Calculated properties

Calculations on an interfacial Si vacancy (V_Si) at SiO2/Si(001), model 3 (2.1 Å into the Si from interface 1, at a site bonded to 4 Si) with TASK (remark: one site in one model; the defect moves or rebonds away from this site; includes a wider rearrangement of the stack; its rebonding leaves an atom further out short of a bond; the same calculation in HSE06 missed its lab check) yield a Hubbard U of the defect level, U_eff, with q = +1 as the middle charge state of 0.74 eV, a Hubbard U of the defect level, U_eff, with q = 0 as the middle charge state of 0.14 eV and a Hubbard U of the defect level, U_eff, with q = -1 as the middle charge state of 0.71 eV.
With r2SCAN, we obtain for interstitial O near the interface of amorphous Al2O3 on amorphous InGaZn4O7 (0.7 Å into the amorphous Al2O3 from interface 1, bonded to 1 Al + 3 Zn at charge +1, bonded to 1 Al + 1 Ga + 1 Zn at charge -2) (remark: one site in one model; the defect moves or rebonds away from this site; not converged with the cell's size; the same calculation in HSE06 missed its lab check) a Hubbard U of the defect level, U_eff, with q = -1 as the middle charge state of 0.55 eV.
Calculations on an Al vacancy in the interfacial region of pseudomorphic Al0.5Ga0.5N on GaN(0001) (1.0 Å into the Al0.5Ga0.5N from interface 2, the N face, (000-1), of GaN against Al0.5Ga0.5N, at a site bonded to 4 N) with HSE06 (remark: one site in one model; this method missed its lab check) yield a Hubbard U of the defect level, U_eff, with q = -1 as the middle charge state of 0.44 eV and a Hubbard U of the defect level, U_eff, with q = -2 as the middle charge state of 0.36 eV.
With TASK, we obtain for an Al vacancy in the near-interface region of SiO2 on polar-face Al0.25Ga0.75N (5.8 Å into the Al0.25Ga0.75N from interface 1, the metal face, (0001), of Al0.25Ga0.75N against SiO2, at a site bonded to 4 N) (remark: one site in one model; the defect moves or rebonds away from this site; not converged with the cell's size; a broken-symmetry spin state; the same calculation in HSE06 missed its lab check) a Hubbard U of the defect level, U_eff, with q = +1 as the middle charge state of -0.09 eV.
Calculations on interstitial H in the near-interface region of the HfO2/GaN(0001) system (0.1 Å into the GaN from interface 2, the N face, (000-1), of GaN against HfO2, bonded to 1 N at charge +1, bonded to 2 Hf at charge -1) with r2SCAN (remark: one site in one model; the H stays a proton, with its electrons on the stack's own atoms; the same calculation in HSE06 missed its lab check) yield a Hubbard U of the defect level, U_eff, with q = 0 as the middle charge state of -1.79 eV.
With r2SCAN, we obtain for a Si-site vacancy close to the SiO2/Si0.5Ge0.5(001) interface with relaxed Si0.5Ge0.5 (3.3 Å into the Si0.5Ge0.5 from interface 2, at a site bonded to 2 Ge + 2 Si) (remark: one site in one model; a nearby site is lower; a lower state of another sort isn't counted; includes a wider rearrangement of the stack; the same calculation in HSE06 missed its lab check) a Hubbard U of the defect level, U_eff, with q = +1 as the middle charge state of 0.63 eV, a Hubbard U of the defect level, U_eff, with q = 0 as the middle charge state of 0.30 eV and a Hubbard U of the defect level, U_eff, with q = -1 as the middle charge state of 0.50 eV.
Calculations on interstitial H in the near-interface region of the Al2SiO5/GaN(0001) system (2.4 Å into the GaN from interface 2, the N face, (000-1), of GaN against Al2SiO5, bonded to 1 Ga + 1 N at charge +1, bonded to 2 Ga at charge -1) with TASK (remark: one site in one model; the same calculation in HSE06 missed its lab check) yield a Hubbard U of the defect level, U_eff, with q = 0 as the middle charge state of -2.89 eV.
Calculations on a Ge vacancy near the interface of pseudomorphic Si on Si0.75Ge0.25(001) (7.5 Å into the Si0.75Ge0.25 from interface 1, at a site bonded to 2 Ge + 2 Si) with TASK (remark: one site in one model; a nearby site is lower; a lower state of another sort isn't counted; includes a wider rearrangement of the stack; the same calculation in HSE06 missed its lab check) yield a Hubbard U of the defect level, U_eff, with q = -1 as the middle charge state of 0.20 eV.
With TASK, we obtain for interstitial Cu atom in the vicinity of the a-Al2O3/a-InGa3Zn2O8 interface (1.0 Å into the amorphous InGa3Zn2O8 from interface 2, bonded to 4 O at charge +3, bonded to 2 O at charge +1) (remark: one site in one model; includes a wider rearrangement of the stack; the defect moves or rebonds away from this site; not converged with the cell's size) a Hubbard U of the defect level, U_eff, with q = +2 as the middle charge state of 1.33 eV.
With HSE06, we obtain for a C vacancy near the SiO2/SiC (4H) interface on the polar faces, structure model 3 (1.2 Å into the 4H-SiC from interface 1, the Si face, (0001), of 4H-SiC against SiO2, at a site bonded to 4 Si) (remark: one site in one model; not converged with the cell's size; this method missed its lab check) a Hubbard U of the defect level, U_eff, with q = -1 as the middle charge state of 0.09 eV.
Calculations on oxygen interstitial in a-InGaZnO4 (at a site where it rests at charge 0 as a peroxide ion, with O bonded to Ga at 1.95 Å, Ga at 2.16 Å, and O bonded to Zn at 1.99 Å, Ga at 2.03 Å) with HSE06 (remark: a learned potential made the glass; not checked against measurements, and a related check on crystals missed; a single hole may be bound too weakly; one site in one model; includes a lasting rearrangement of the glass) yield an effective U of the defect of -1.62 eV.
Calculations on interstitial O atom in the vicinity of the a-ZrO2/a-SiO2 interface (0.6 Å into the amorphous ZrO2 from interface 1, bonded to 2 O at charge +2, bonded to 2 Si + 1 Zr at charge -2) with TASK (remark: one site in one model; includes a wider rearrangement of the stack; the defect moves or rebonds away from this site; not converged with the cell's size; an unsure charge correction; its depth differs with its charge; the same calculation in HSE06 missed its lab check) yield a Hubbard U of the defect level, U_eff, with q = -1 as the middle charge state of -1.13 eV.
Calculations on H interstitial defect in the vicinity of the orthorhombic HfO2(100)/a-SiO2 interface (1.0 Å into the amorphous SiO2 from interface 2, bonded to 1 O at charge +1, bonded to 1 Hf + 1 Si at charge -1) with TASK (remark: one site in one model; the H stays a proton, with its electrons on the stack's own atoms; the same calculation in HSE06 missed its lab check) yield a Hubbard U of the defect level, U_eff, with q = 0 as the middle charge state of -2.22 eV.
With r2SCAN, we obtain for oxygen interstitial in a-In2O3 (at a site where it rests at charge 0 as a peroxide ion, with O bonded to In at 2.17 Å, In at 2.46 Å, In at 2.46 Å, and O bonded to In at 2.12 Å, In at 2.22 Å) (remark: a learned potential made the glass; not checked against measurements, and a related check on crystals missed; a single hole may be bound too weakly; one site in one model; may include the glass's own relaxation; includes a lasting rearrangement of the glass) an effective U of the defect of -0.09 eV.
Calculations on N_O near the SiO2/GaN polar-face interfaces (5.8 Å into the amorphous SiO2 from interface 1, the Ga face, (0001), of GaN against SiO2, at a site bonded to 2 Si) with HISS (remark: one site in one model; the same calculation in HSE06 missed its lab check) yield a Hubbard U of the defect level, U_eff, with q = 0 as the middle charge state of 2.37 eV.
Calculations on a W vacancy near the interface of amorphous HfO2 on monolayer WS2 (3.1 Å into the monolayer WS2 from interface 2, at a site bonded to 6 S) with HISS (remark: one site in one model; includes a wider rearrangement of the stack; not converged with the cell's size; a broken-symmetry spin state; the same calculation in HSE06 missed its lab check) yield a Hubbard U of the defect level, U_eff, with q = +3 as the middle charge state of 0.69 eV.
Calculations on an Al vacancy in the interfacial region of pseudomorphic Al0.25Ga0.75N on GaN(0001) (4.2 Å into the Al0.25Ga0.75N from interface 1, the Ga face, (0001), of GaN against Al0.25Ga0.75N, at a site bonded to 4 N) with TASK (remark: one site in one model; the same calculation in HSE06 missed its lab check) yield a Hubbard U of the defect level, U_eff, with q = -1 as the middle charge state of 0.39 eV and a Hubbard U of the defect level, U_eff, with q = -2 as the middle charge state of 0.35 eV.
With HSE06, we obtain for interstitial O in amorphous In-Ga-Zn oxide (In:Ga:Zn = 1:2:1) (at a site where it rests at charge 0 as a peroxide ion, with O bonded to Ga at 1.93 Å, Zn at 1.99 Å, and O bonded to Ga at 1.84 Å) (remark: a learned potential made the glass; not checked against measurements, and a related check on crystals missed; a single hole may be bound too weakly; one site in one model) an effective U of the defect of -0.71 eV.
Calculations on nitrogen incorporated in place of oxygen in an amorphous Ga-Zn-O network (Ga-to-Zn ratio of 1 to 1) (at an O site originally bonded to Ga at 1.85 Å, Ga at 1.86 Å, Ga at 1.87 Å) with r2SCAN (remark: a learned potential made the glass; not checked against measurements, and a related check on crystals missed; a single hole may be bound too weakly; one site in one model) yield an effective U of the defect of 0.41 eV.
With TASK, we obtain for an As vacancy near the interface of Al2O3 on Ga-terminated GaAs(001) (7.6 Å into the GaAs from interface 1, the upper cation-terminated (001) face of GaAs against Al2O3, at a site bonded to 4 Ga) (remark: one site in one model; the same calculation in HSE06 missed its lab check) a Hubbard U of the defect level, U_eff, with q = +2 as the middle charge state of -0.42 eV, a Hubbard U of the defect level, U_eff, with q = +1 as the middle charge state of 1.25 eV and a Hubbard U of the defect level, U_eff, with q = 0 as the middle charge state of -0.15 eV.
Calculations on Ga_As point defect near the interface of a coherent Al0.25Ga0.75As epilayer on GaAs(001) (0.9 Å into the GaAs from interface 1, at a site bonded to 4 Ga) with r2SCAN (remark: one site in one model; not converged with the cell's size; the same calculation in HSE06 missed its lab check) yield a Hubbard U of the defect level, U_eff, with q = 0 as the middle charge state of 0.32 eV and a Hubbard U of the defect level, U_eff, with q = -1 as the middle charge state of 0.37 eV.
Calculations on interstitial H near the interface of amorphous La2O3 on amorphous SiO2 (2.8 Å into the amorphous La2O3 from interface 1, bonded to 1 La + 1 O at charge +1, bonded to 4 La at charge -1) with HSE06 (remark: one site in one model; the H stays a proton, with its electrons on the stack's own atoms; not converged with the cell's size; its depth differs with its charge; this method missed its lab check) yield a Hubbard U of the defect level, U_eff, with q = 0 as the middle charge state of -1.79 eV.
With HISS, we obtain for V_O near the SiO2/relaxed Si0.75Ge0.25(001) interface (3.1 Å into the amorphous SiO2 from interface 1, at a site bonded to 2 Si) (remark: one site in one model; not converged with the cell's size; the same calculation in HSE06 missed its lab check) a Hubbard U of the defect level, U_eff, with q = +1 as the middle charge state of -1.99 eV.
Calculations on an O vacancy near the interface of orthorhombic HfO2(100) on amorphous Al2O3 (2.1 Å into the orthorhombic HfO2 from interface 2, at a site bonded to 3 Hf) with HSE06 (remark: one site in one model; this method missed its lab check) yield a Hubbard U of the defect level, U_eff, with q = +1 as the middle charge state of 0.31 eV, a Hubbard U of the defect level, U_eff, with q = 0 as the middle charge state of 1.43 eV and a Hubbard U of the defect level, U_eff, with q = -1 as the middle charge state of -0.25 eV.